First-principles data

orthorhombic TiMoAl4 [#38], neutral Al vacancy (site 2 of 4), -1% biaxial epitaxial strain on (010) (ordered-phase indexing), 36-atom simulation cell; PBEsol; density of states within about 0.4 eV of the Fermi energy 0.614 states/eV per atom
rhombohedral Hf2CN [#166], Zr incorporated on the Hf sublattice (next to 6 C), 6.25% zirconium-substituted, -0.5% equibiaxial strain in (0001) ∥ cubic {111}; PBEsol; density of states within about 0.4 eV of the Fermi energy 0.235 states/eV per atom